Calculated properties

When Ra2PbMoO6 (radium lead molybdenum oxide) (space group R-3) is calculated with r²SCAN, the calculated electronic band gap is 1.61 eV.